First-principles data

A Ga atom (bonded to 4 O; 3.52 Å from the defect) at an O vacancy holding one H (charge +1; as H on metal; the missing O was bonded to 3 In; nearest metals In at 2.0 Å, In at 2.5 Å, Zn at 2.8 Å, In at 2.9 Å and In at 3.3 Å) in amorphous In-Ga-Zn-O (In:Ga:Zn = 4:2:3) was studied in LAK on r2SCAN geometries (remark: such values missed their lab check; a learned potential made the glass; the sign means little, as η is near 1), where its NQCC C_Q for Ga-71 equals 15.3 MHz.

A Ga atom (bonded to 4 O; 2.91 Å from the defect) at interstitial H (charge -1; as H on metal; nearest metals Zn at 1.7 Å, In at 1.8 Å, Ga at 2.9 Å, Zn at 3.0 Å and In at 3.2 Å) in amorphous form of InGaZnO₄ was studied in LAK on r2SCAN geometries (remark: such values missed their lab check; a learned potential made the glass; usually not the lowest form at this charge; includes a lasting rearrangement of the glass; the sign means little, as η is near 1), where its NQCC C_Q for Ga-71 equals -7.3 MHz.

A Ga atom (bonded to 5 O; 3.91 Å from the defect) at interstitial H (charge -1; as a hydroxyl; nearest metals Ga at 2.4 Å, Ga at 2.4 Å, In at 2.5 Å, In at 2.6 Å and Ga at 3.0 Å) in a-InGaO (In:Ga = 1:5) was studied in HSE06 on r2SCAN geometries (remark: such values missed their lab check; a learned potential made the glass; metals trap two of the electrons, and in HSE06 such forms are almost never as stable as charge +1), where its NQCC C_Q for Ga-71 equals 6.9 MHz.

Within r2SCAN with semicore states, a Ga atom (bonded to 4 O at 1.81 to 1.86 Å) in amorphous form of Ga₂O₃ (defect-free, quenched sample 3) (remark: such values missed their lab check; a learned potential made the glass; the sign means little, as η is near 1) is found to have a NQCC C_Q for Ga-71 of 18.6 MHz.

A Ga atom (bonded to 4 O; 3.65 Å from the defect) at an O vacancy holding two H (charge +2; as one H on metal and a hydroxyl; the missing O was bonded to 2 In, 1 Ga and 1 Zn; nearest metals Ga at 1.9 Å, Zn at 2.4 Å, In at 2.7 Å, In at 3.0 Å and In at 3.7 Å) in amorphous In-Ga-Zn oxide (In:Ga:Zn = 3:2:1) was studied in LAK on r2SCAN geometries (remark: such values missed their lab check; a learned potential made the glass), where its NQCC C_Q for Ga-71 equals -15.1 MHz.

Within LAK on r2SCAN geometries, a Ga atom (bonded to 4 O at 1.84 to 1.87 Å) in amorphous In-Ga-Zn oxide (In:Ga:Zn = 2:1:1) (defect-free, quenched sample 7) (remark: such values missed their lab check; a learned potential made the glass) is found to have a NQCC C_Q for Ga-71 of 6.0 MHz.

Within LAK on r2SCAN geometries, a Ga atom (bonded to 5 O; 3.51 Å from the defect) at an O vacancy holding one H (charge +1; as H on metal; the missing O was bonded to 1 In and 2 Ga; nearest metals Ga at 1.8 Å, In at 1.9 Å, Ga at 2.2 Å, Ga at 3.6 Å and Ga at 3.7 Å) in amorphous In-Ga-Zn oxide (In:Ga:Zn = 1:2:1) (remark: such values missed their lab check; a learned potential made the glass; includes a lasting rearrangement of the glass) is found to have a NQCC C_Q for Ga-71 of -29.3 MHz.

A Ga atom (bonded to 4 O; 2.63 Å from the defect) at an O vacancy holding two H (charge 0; as two H on metals; the missing O was bonded to 1 In and 2 Ga; nearest metals Ga at 1.9 Å, In at 2.4 Å, In at 3.1 Å, Ga at 3.3 Å and Ga at 3.4 Å) in a-InGaO (In:Ga = 1:2) was studied in HSE06 on r2SCAN geometries (remark: such values missed their lab check; a learned potential made the glass; includes a lasting rearrangement of the glass), where its NQCC C_Q for Ga-71 equals -11.1 MHz.